First-principles data

When GaAl2N3 (Immm) (+1.6% uniaxial strain along [100]) is calculated with DFT (LDA), the strain energy is 3.321 meV atom⁻¹ and the uniaxial stress σ (positive in tension) is 7.690 GPa.
We ran DFT-PBEsol on CsAuBr2Cl (Cm) (+2% biaxial strain in the (100) plane, other dimensions held) and found that its mean NN distance is 2.699 Å, its minimum first-shell coordination distance d<sub>min</sub> of Cs is 3.834 Å and its maximum first-shell bond length around cesium is 3.969 Å.
When SnMoSe<sub>2</sub>Te<sub>2</sub> (P-6m2) is calculated with rev-vdW-DF2, the density of states within about 0.2 eV of the Fermi energy is 0.260 states/eV per atom.
We ran PET-OMat-S (machine-learned potential) on IrCuAl<sub>2</sub> (P4/mmm) and found that its bulk elastic modulus is 159 GPa.
We ran MEAM (force field) on hexagonal close-packed aluminium (-2.4% biaxial strain in the (0001) plane, other dimensions held) and found that its strain energy is 12.32 meV atom⁻¹ and its average of the two in-plane principal stresses (tension taken as positive) is -5.279 GPa.
When GaBP2 (P-4m2) is calculated with DFT (r2SCAN), the harmonic average of the effective mass of holes over crystal directions is 0.243 m_e.
We ran HSE06@PBE on SnSi<sub>2</sub>Ge<sub>3</sub> (Cc) and found that its calculated energy band gap is 0.91 eV.
When SnSiO<sub>4</sub> (C2) (at 2 GPa) is calculated with DFT (r2SCAN), the calculated energy band gap is 3.60 eV.
When zinc-blende SnGe (at 1 GPa) is calculated with DFT (LDA), the density of states within about 0.2 eV of the Fermi energy is 0.048 states/eV per atom.
We ran DFT (r2SCAN) on SnGe<sub>3</sub>Si<sub>12</sub> (Cm) (+2.4% biaxial strain in the (100) plane) and found that its calculated E<sub>g</sub>^dir is 0.555 eV.
We ran DFT-PBE on YAlO<sub>3</sub> (yttrium monoaluminate) (R32) (+2.4% uniaxial strain along [1-100], other dimensions held) (remark: doubtful) and found that its harmonic average of the effective mass of holes over crystal directions is 1.726 m_e.
We ran MACE-MPA-0 (machine-learned potential) on EuSrSeTe (R3m) (-4.5% uniaxial strain along [0001], other dimensions held) and found that its strain energy is 13.81 meV atom⁻¹ and its uniaxial stress σ (positive in tension) is -3.000 GPa.